Calculated properties

When rhombohedral Na₂RuBr₆ (R3̄, rhombohedral) is calculated with HSE06 hybrid DFT (remark: doubtful: it includes the strain energy of another functional's geometry), the formation enthalpy is -1.02 eV per atom. We ran PET-OMat-S (machine-learned potential) on tetragonal Cr₄Ir₃Rh (I4/mmm, tetragonal) and found that its formation enthalpy is -0.16 eV per atom. We ran r2SCAN meta-GGA on monoclinic ScGa₅N₆ (Cm, monoclinic) and found that its formation enthalpy is -0.81 eV per atom. When Hf3W2 (R-3m) is calculated with r2SCAN meta-GGA, the formation enthalpy is 0.05 eV per atom. We ran r2SCAN meta-GGA on triclinic Bi₂Sb₄O₈S (P1̄, triclinic) and found that its formation enthalpy is -1.22 eV per atom. When rhombohedral caesium trifluoride (R3̄m, rhombohedral) is calculated with r2SCAN meta-GGA, the formation enthalpy is -1.61 eV per atom. When hexagonal MgGeS₂ (P6₃mc, hexagonal) is calculated with DFT-LDA, the formation enthalpy is -0.79 eV per atom. We ran HSE06 hybrid DFT on orthorhombic Co₃Ga₂Ge₂ (Immm, orthorhombic) and found that its formation enthalpy is 0.02 eV per atom. We ran DFT-LDA on hexagonal PdAl₂ (P6̄2m, hexagonal) and found that its formation enthalpy is -0.62 eV per atom. We ran PET-OMAD-S (machine-learned potential) on trigonal Mg₃Zn₃Se₅Te (P3m1, trigonal) and found that its formation enthalpy is -0.88 eV per atom. When orthorhombic TaTiGe₂Si₂ (Amm2, orthorhombic) is calculated with DFT-LDA, the formation enthalpy is -0.37 eV per atom. We ran r2SCAN meta-GGA on monoclinic K₃RbPd₂O₄ (Cm, monoclinic) and found that its formation enthalpy is -1.17 eV per atom. We ran optB86b-vdW on Hg3SSe2 (Cc) (remark: doubtful: it includes the strain energy of another functional's geometry) and found that its formation enthalpy is -0.14 eV per atom. When orthorhombic YCoAl₂ (Cmcm, orthorhombic) is calculated with HSE06 hybrid DFT, the formation enthalpy is -0.43 eV per atom. We ran SCAN+rVV10 on hexagonal hafnium monosulfide (P6₃/mmc, hexagonal) and found that its formation enthalpy is -1.61 eV per atom. We ran DFT-LDA on cubic Ti₆PtIn (Pm3̄, cubic) (remark: doubtful: it includes the strain energy of another functional's geometry) and found that its formation enthalpy is -0.42 eV per atom. When Pt2P3N (P21) is calculated with optB86b-vdW (remark: doubtful: it includes the strain energy of another functional's geometry), the formation enthalpy is -0.40 eV per atom. When YCu4Zn2 (I4/mmm) is calculated with AM05 (remark: doubtful: it includes the strain energy of another functional's geometry), the formation enthalpy is -0.22 eV per atom. When cubic MgLa₂Zn (Fm3̄m, cubic) is calculated with MACE-MPA-0 (machine-learned potential), the formation enthalpy is -0.19 eV per atom. When tetragonal Cu₂CdI₄ (P4̄2m, tetragonal) is calculated with DFT (PBEsol), the formation enthalpy is -0.48 eV per atom. When tetragonal Sc₃Ru₂Cu (P4/mmm, tetragonal) is calculated with OFR2 (remark: doubtful: it includes the strain energy of another functional's geometry), the formation enthalpy is -0.49 eV per atom. We ran WC on TaRu2Sb (P4/mmm) (remark: doubtful: it includes the strain energy of another functional's geometry) and found that its formation enthalpy is -0.06 eV per atom. When MgZnGe2P4 (I-4) is calculated with PET-OMat-S (machine-learned potential), the formation enthalpy is -0.26 eV per atom. We ran r2SCAN meta-GGA on IrAgCuGa (F-43m) and found that its formation enthalpy is -0.06 eV per atom. When tetragonal CrMoPt₈ (P4/m, tetragonal) is calculated with r2SCAN+rVV10, the formation enthalpy is -0.24 eV per atom. When Sn2HfGeP4 (Cm) is calculated with r2SCAN-L, the formation enthalpy is -0.11 eV per atom. We ran DFT (PBEsol) on tetragonal TiMoPt₆ (P4/mmm, tetragonal) and found that its formation enthalpy is -0.49 eV per atom. We ran DFT (PBEsol) on tetragonal CuZnHgBO₄ (I4̄, tetragonal) and found that its formation enthalpy is -1.21 eV per atom. When cubic VIr₂Ga (Fm3̄m, cubic) is calculated with DFT (PBEsol), the formation enthalpy is -0.34 eV per atom. We ran LDA+SOC on hexagonal KLuPo₂ (P6₃/mmc, hexagonal) (remark: doubtful: it includes the strain energy of another functional's geometry) and found that its formation enthalpy is -0.93 eV per atom. We ran PET-OMat-S+D3(BJ) (machine-learned potential) on In2Al5P7 (I-4m2) and found that its formation enthalpy is -0.46 eV per atom. We ran r2SCAN meta-GGA on rhombohedral CuGePAs (R3m, rhombohedral) and found that its formation enthalpy is -0.04 eV per atom.